[transition-state theory on r2SCAN+rVV10] pristine TiN(100), reaction SiMe(NMe2)3 → C7H20N3Si* + H* (by C-H scission, with the H going to the surface's N; SiMe(NMe2)3 = tris(dimethylamino)(methyl)silane), lateral cell area 1.16 nm², under 10 Pa of gas (remark: this method missed its lab check on sticking probabilities; with estimated vibrations): log10(ν / s⁻¹) of the reaction out of the adsorbed state at 250 °C = 11.9, log k (base 10, k in s⁻¹) for the surface reaction from the adsorbed state at 250 °C = 1.9